Simulation summary

Q: What does ωB97M-V//ωB97X-D3(BJ) give for gaseous Rh(NMe2)2 (name: bis(dimethylamido)rhodium) (remark: not checked against measurements)?
A: The vertical electron affinity is 0.92 eV.

Q: What does ωB97M-V//ωB97X-D3(BJ) give for gaseous Ti(MeCp)I3 (name: triiodo(methylcyclopentadienyl)titanium) (remark: not checked against measurements; probably a little low, as the bonds to iodine come out too short)?
A: The vertical electron affinity is 2.39 eV.

Task: estimate the r²SCAN-D4//ωB97X-D3(BJ) result for gaseous Co(PF3)3 (name: tris(trifluorophosphine)cobalt) (remark: not checked against measurements; the double hybrid and the other functionals disagree).
Answer: vertical electron affinity 1.79 eV, adiabatic electron affinity 2.67 eV and anion vertical detachment energy 3.56 eV

Q: What does B2GP-PLYP-D3(BJ)//ωB97X-D3(BJ) give for gaseous MoCp2Br2 (name: dibromobis(cyclopentadienyl)molybdenum) (remark: not checked against measurements; an electronic state is unsure)?
A: The vertical electron affinity is 0.11 eV.

Q: What does ωB97M-V//ωB97X-D3(BJ) give for gaseous IrCp(OH2) (name: aqua(cyclopentadienyl)iridium) (remark: not checked against measurements; a ground state's spin is unsure; spin-contaminated)?
A: The vertical electron affinity is 0.20 eV.

Task: estimate the r²SCAN-D4//ωB97X-D3(BJ) result for gaseous RuO4 (name: ruthenium tetroxide) (remark: not checked against measurements).
Answer: vertical electron affinity 2.24 eV and adiabatic electron affinity 2.83 eV

Q: What does r²SCAN-D4//ωB97X-D3(BJ) give for gaseous Cu(OH)(Me-amd) (name: (N,N'-dimethylacetamidinato)(hydroxo)copper) (remark: not checked against measurements; the double hybrid and the other functionals disagree)?
A: The vertical electron affinity is 0.83 eV and the adiabatic electron affinity (the anion is rearranged) is 1.91 eV.

Task: estimate the r²SCAN-D4//ωB97X-D3(BJ) result for gaseous GaFI (name: fluoroiodogallium) (remark: not checked against measurements; probably a little low, as the bonds to iodine come out too short).
Answer: vertical electron affinity 2.33 eV and anion vertical detachment energy 3.27 eV

Q: What does B2GP-PLYP-D3(BJ)//ωB97X-D3(BJ) give for gaseous Nb(NMe2)2 (name: bis(dimethylamido)niobium) (remark: not checked against measurements; spin-contaminated)?
A: The vertical electron affinity is 0.06 eV, the adiabatic electron affinity is 0.14 eV and the anion vertical detachment energy is 0.16 eV.

Task: estimate the PBE0-D3(BJ)//ωB97X-D3(BJ) result for gaseous Co(CO)4 (name: tetracarbonylcobalt) (remark: not checked against measurements; the double hybrid and the other functionals disagree).
Answer: vertical electron affinity 1.84 eV, adiabatic electron affinity 2.54 eV and anion vertical detachment energy 3.11 eV

Q: What does CCSD(T)//ωB97X-D3(BJ) give for gaseous CFCl (name: chlorofluoromethylene) (remark: not checked against measurements)?
A: The vertical electron affinity is 0.49 eV and the anion vertical detachment energy is 1.52 eV.

Q: What does ωB97M-V//ωB97X-D3(BJ) give for gaseous RuO2I2 (name: diiododioxoruthenium) (remark: not checked against measurements; unsure, as CCSD(T) disagrees; probably a little low, as the bonds to iodine come out too short)?
A: The vertical electron affinity is 3.00 eV and the anion vertical detachment energy is 3.66 eV.